Formula & System & Method & Remark & Stable charge across the gap of amorphous InGaZnO4 [e] \\
\hline
Ga on Al's site near the interface of amorphous Al2O3 on amorphous InGaZnO4 & 0.3 Å into the amorphous InGaZnO4 from interface 1, at a site bonded to 5 O & TASK & one site in one model; shallow levels aren't counted & 0.00 \\
an O vacancy with added 2 H near the interface of amorphous SiO2 on amorphous InGaZnO4 & 2.2 Å into the amorphous InGaZnO4 from interface 1 & HISS & one site in one model; shallow levels aren't counted; the passivant doesn't stay bonded at the defect; includes a wider rearrangement of the stack & 4 \\
an O vacancy with added 2 H near the interface of amorphous HfO2 on amorphous InGaZnO4 & 0.0 Å into the amorphous HfO2 from interface 1 & DFT (r2SCAN) & one site in one model; shallow levels aren't counted; the passivant doesn't stay bonded at the defect; includes a wider rearrangement of the stack; its depth differs with its charge & 4 \\